Compound; Space group; Method; Remark; Mixing enthalpy with respect to C2/m ScBi2S4Cl and C2/m ScBi2Se4Cl [meV atom⁻¹]
ScBi2SeS3Cl; Cm; rMS-RPBEl; doubtful: it includes the strain energy of another functional's geometry; -3.998
ScBi2Se2S2Cl; Cm; r²SCAN; doubtful: it includes the strain energy of another functional's geometry; 4.043
ScBi2Se3SCl; Cm; r²SCAN; doubtful: it includes the strain energy of another functional's geometry; -2.299